DFT results

crystal  space group  system  theory  remark  formation energy [eV]
AlGaInAs$_3$  #156  neutral Al vacancy, 24-atom simulation cell, with respect to the elemental phases  MACE-MPA-0 (machine-learned potential)  -  2.8
CdAgLaP$_2$  #156  neutral Cd vacancy, 45-atom simulation cell, with respect to the elemental phases  PET-OMat-S+D3(BJ) (machine-learned potential)  -  1.9
Ga6Al2P5Sb3  R3m  neutral Al vacancy (site 2 of 2), 48-atom cell, from the pure elements  DFT-PBEsol  -  1.3
AuAg4In7  Amm2  neutral In vacancy (6-fold site), 24-atom cell, from the pure elements  r2SCAN+rVV10  doubtful: it includes the strain energy of another functional's geometry  1.0